Crystal & Space group & Theory & Remark & Calculated E_g [eV] & experiment \\
\hline
chalcopyrite AlLiTe2 & - & G0W0 with spin-orbit coupling & - & 3.53 & - \\
ZnSr2SbP & P-6m2, #187 & hybrid DFT (HSE06) & - & 0.00 & - \\
SnBi4Te7 & P-3m1, #164 & hybrid DFT (HSE06) & - & 0.81 & - \\
Mg2Ge2AsP3 & C2, #5 & hybrid DFT (HSE06) & - & 2.00 & - \\
Cr4FeCuSe8 & F-43m, #216 & DFT (r2SCAN) & - & 0.10 & - \\
SnAg3As7 & P21/m, #11 & hybrid DFT (HSE06) & - & 0.50 & - \\
cubic Ca2Ge & - & DD-RSH-CAM with spin-orbit coupling & - & 1.05 & - \\
MgRhIn4 & I4/mcm & DFT (r2SCAN) & - & 0.00 & - \\
GeSb4Se4 & P-3m1, #164 & r²SCANh & - & 0.31 & - \\
TbSnO3Cl & C2/m & r²SCANh & 4f levels left out & 4.93 & - \\
Nb6Sr14O29 & P1, #1 & hybrid DFT (HSE06) & - & 4.54 & - \\
As2Se3 & R-3m, #166 & hybrid DFT (HSE06) & - & 0.83 & As2Se3 (amorphous): optical gap 1.76 eV (Tauc plot) \\